Computed values

Compound  Space group  Theory  Formation enthalpy [eV atom⁻¹]
Ir2LaGe4  Pnma  r2SCAN  -0.62
CdNi4Dy  F-43m  r2SCAN  -0.34
Al5Ir2Y  Immm  r2SCAN  -0.81
In2RhLi  Fm-3m  r2SCAN  -0.50
CrSrRbF6  Imma  r2SCAN+U  -3.47
Mn2O2Se  I4/mmm  r2SCAN  -1.54
AlZrAu2  Fm-3m  r2SCAN  -0.58
La2AgGa  Fm-3m  r2SCAN  -0.46
Mg2In3Bi4  C2/m  r2SCAN+rVV10  -0.01
GaRh2Sc3  P4/mmm  r2SCAN  -0.93
Ca2Ag3F7  Cmc21  r2SCAN  -2.63
C17H15BrO3S  P-1  r2SCAN+rVV10  -0.15
Co5(TeO3)4Cl2  C2/c  r2SCAN+U+rVV10  -1.22
Zn2HfGe  P4/mmm  r2SCAN  -0.31
Sn2AuLa5  Pbam  r2SCAN  -0.79
Ag4Te  I4/m  r2SCAN  0.04